r2SCAN+rVV10 run on amorphous Al2O3 surface with an OH density of 7.2 nm⁻², reaction [CHO2]* + MoO2Cl2 → Cl* + [CHO2]MoO2Cl* at a full inhibitor layer of HCOOH (bound by HCOOH + OH* → CHO2* + H2O; 4.5 per nm²), 1.11 nm² cell (remark: an unconfirmed saddle; one patch of a glass that a learned potential made; the slab has a lower form) finished: reacting Mo···O separation at the transition state = 2.09 angstrom, reacting Cl···Al separation at the transition state = 2.40 angstrom, reacting Mo···Cl separation at the transition state = 2.71 angstrom, reacting O···Al separation at the transition state = 2.29 angstrom
r2SCAN+rVV10 run on a-Si3N4 with 4.3 NH2/nm² and 4.3 NH/nm², reaction [C5H7O2]* + MoOF4 → F* + [C5H7O2]MoOF3 at a full inhibitor layer of acetylacetone (enol) (bound by Hacac + NH2* → C5H7O2* + NH3; 3.4 per nm²), less one molecule per cell,, 1.16 nm² cell (remark: an unconfirmed saddle; one patch of a glass that a learned potential made; the slab has a lower form) finished: reacting Mo···O separation at the transition state = 2.10 angstrom, reacting F···Si separation at the transition state = 2.15 angstrom, reacting Mo···F separation at the transition state = 2.04 angstrom, reacting O···Si separation at the transition state = 1.94 angstrom
r2SCAN+rVV10 run on amorphous SiO2 with 4.1 OH per nm², reaction Mo(CO)6 → Mo(CO)5* + CO at a full inhibitor layer of 1,2,4-triazole (bound by triazole + OH* → C2H2N3* + H2O; 3.4 per nm²), less one molecule per cell,, 1.45 nm² cell (remark: one patch of a glass that a learned potential made; the slab has a lower form) finished: reacting Mo···O separation at the transition state = 3.06 angstrom, reacting Mo···C separation at the transition state = 3.39 angstrom